Calculated properties

Calculations on Ti2S (space group No. 62) with r²SCAN yield a Vzz(S) of 2.87 ×10²¹ V/m², an electric field gradient asymmetry η at the sulfur nucleus of 0.46, a magnitude of the S quadrupole coupling constant of 4.81 MHz and a highest nuclear quadrupole resonance frequency of sulfur of 2.49 MHz.

Calculations on Pd3(AsO4)2 (space group P-1) with r²SCAN yield a Vzz(As) of -9.59 ×10²¹ V/m², an electric field gradient asymmetry η at the arsenic nucleus of 0.59, a magnitude of the As quadrupole coupling constant of 72.1 MHz and a highest nuclear quadrupole resonance frequency of arsenic of 38.1 MHz.

Calculations on CaCu2O3 (space group No. 59) with r²SCAN yield a Vzz(Ca) of -2.01 ×10²¹ V/m², an electric field gradient asymmetry η at the calcium nucleus of 1, a magnitude of the Ca quadrupole coupling constant of 1.98 MHz, a highest nuclear quadrupole resonance frequency of calcium of 0.380 MHz, a Vzz(Cu) of 4.50 ×10²¹ V/m² and an electric field gradient asymmetry η at the copper nucleus of 0.41.

With r2SCAN+U, we obtain for Sr2MnZrO6 (space group No. 225) a Vzz(Sr) of 0.00 ×10²¹ V/m², a Vzz(Mn) of -0.005 ×10²¹ V/m², an electric field gradient asymmetry η at the manganese nucleus of 0.00, a magnitude of the Mn quadrupole coupling constant of 0.042 MHz, a highest nuclear quadrupole resonance frequency of manganese of 0.013 MHz and a Vzz(Zr) of -0.007 ×10²¹ V/m².

With r²SCAN, we obtain for BaRh2Ge2 (space group P21/c) a Vzz(Ba) of 7.69 ×10²¹ V/m², an electric field gradient asymmetry η at the barium nucleus of 0.97, a magnitude of the Ba quadrupole coupling constant of 43.9 MHz and a highest nuclear quadrupole resonance frequency of barium of 25.2 MHz.

Calculations on La2AgAl6Si4 (space group R-3m) with r²SCAN yield a Vzz(La) of 0.38 ×10²¹ V/m², an electric field gradient asymmetry η at the lanthanum nucleus of 0.00, a magnitude of the La quadrupole coupling constant of 1.91 MHz, a highest nuclear quadrupole resonance frequency of lanthanum of 0.408 MHz, a Vzz(Ag) of 1.67 ×10²¹ V/m² and an electric field gradient asymmetry η at the silver nucleus of 0.00.

With r²SCAN, we obtain for Ni9Si4B2 (space group I-42m) a Vzz(Si) of 3.95 ×10²¹ V/m², an electric field gradient asymmetry η at the silicon nucleus of 0.13, a Vzz(B) of 0.63 ×10²¹ V/m², an electric field gradient asymmetry η at the boron nucleus of 0.18, a magnitude of the B quadrupole coupling constant of 0.615 MHz and a highest nuclear quadrupole resonance frequency of boron of 0.309 MHz.

Calculations on V3Rh (space group Pm-3n) with r²SCAN yield a Vzz(V) of 1.50 ×10²¹ V/m², an electric field gradient asymmetry η at the vanadium nucleus of 0.00, a magnitude of the V quadrupole coupling constant of 1.89 MHz, a highest nuclear quadrupole resonance frequency of vanadium of 0.405 MHz and a Vzz(Rh) of 0.00 ×10²¹ V/m².